Calculated properties

Crystal, System, Theory, Remark, Result
amorphous InGaZnO4 of low density (5.24 g/cm³), "O atom (of a hydroxyl; neighbours Zn at 1.96 Å (which has 4 O), In at 2.13 Å (5 O); H at 0.966 Å; 0.97 Å from the defect) at interstitial H (charge +1; as a hydroxyl; nearest metals Zn at 2.5 Å, In at 2.7 Å, Ga at 3.2 Å, Ga at 3.4 Å and Zn at 3.5 Å)", LAK on r2SCAN geometries, such values missed their lab check; a learned potential made the glass, C_Q(¹⁷O) -6.52 MHz; EFG asymmetry parameter η 0.57
"silanol-terminated SiO2 (α-cristobalite, (101) face) with 4.9 single ≡Si–OH sites per nm²", "O atom (in C10H12HfLaO3; bonded to H, Hf and La) of the adsorbed product of the step Hf-O-H* + LaCp3 → Hf-O-La(C5H5)2* + CpH (earlier: HfCl4 binds at O-H and loses Cl as HCl, then H2O replaces the grafted group's Cl with OH, releasing HCl (three times)), surface concentration Γ = 0.61 nm⁻²", PBEsol ΔSCF on r2SCAN+rVV10 geometries, "its lab check passed, but had no case like this; the product may have lower forms", oxygen 1s ionisation energy referred to the adsorbate-free surface's vacuum level after calibration against a single measured line 538.19 eV; O 1s binding energy shift relative to the substrate peak 0.25 eV